[DFT (r2SCAN)] Mg5Au4Sn [P4/mmm]: field gradient Vzz (Sn) = -6.02 ×10²¹ V/m², field gradient's asymmetry (Sn) = 0.00